Simulation summary

When an O vacancy in the interfacial region of orthorhombic Hf0.5Zr0.5O2(100) on amorphous SiO2 (interface 2, 5.7 Å deep in orthorhombic Hf0.5Zr0.5O2, 2 bonds to Hf and 1 to Zr) is calculated with HSE06 hybrid DFT (remark: one site in one model; a metastable level; this method missed its lab check), the position of the 0/-1 level above the valence-band top of orthorhombic Hf0.5Zr0.5O2 is 5.06 eV, the transition level below conduction band of orthorhombic Hf0.5Zr0.5O2 (0/-1) is 0.51 eV, the (0/-1) charge transition level above the a-SiO2 VBM is 5.43 eV, the (0/-1) charge transition level below the CBM of amorphous SiO2 is 2.04 eV, the position of the -1/-2 level above the valence-band top of orthorhombic Hf0.5Zr0.5O2 is 4.93 eV and the transition level below conduction band of orthorhombic Hf0.5Zr0.5O2 (-1/-2) is 0.63 eV.